DFT results

formula  system  theory  remark  E_ads of the molecule (negative = bound) [eV]
amorphous SiO2 with 4.1 OH/nm²  MoO2Cl2 adsorbed on a full inhibitor layer of benzoic acid (bound by PhCOOH + OH* → C7H5O2* + H2O; 3.4 per nm²), less one molecule per cell,, simulation cell cross-section 1.45 nm²  optB88-vdW//r2SCAN+rVV10  not checked against measurements; one patch of a glass that a learned potential made; the slab has a lower form  -1.06
amorphous Si3N4 with 4.3 NH2 and 4.3 NH per nm²  Mo(CO)6 adsorbed on a full inhibitor layer of octylphosphonic acid (bound by OctPO3H2 + NH2* → PC8H18O3* + NH3; 4.3 per nm²), 1.16 nm² cell  optB88-vdW//r2SCAN+rVV10  not checked against measurements; one patch of a glass that a learned potential made; the slab has a lower form  -0.63
bare amorphous HfO2  bis(cyclopentadienyl)ruthenium adsorbed, 1.19 nm² cell  HSE06-D3(BJ)//r2SCAN+rVV10  not checked against measurements; one patch of a glass that a learned potential made  -1.29
clean W(110)  tetrakis(dimethylamido)hafnium adsorbed on a full inhibitor layer of phenol (bound by phenol → C6H5O* + ½ H2; 2.7 per nm²), simulation cell cross-section 1.48 nm²  rev-vdW-DF2//r2SCAN+rVV10  not checked against measurements  -0.85